Simulation summary

formula; symmetry; system; functional; perpendicular strain ε_⊥ along the (11-20) normal [%]
CaPt5; P6/mmm; +1% biaxial strain in the (11-20) plane; PBEsol; -0.837
ZrCo6Ge6; P6/mmm, no. 191; (11-20) plane strained biaxially by -0.8%; LDA; 0.564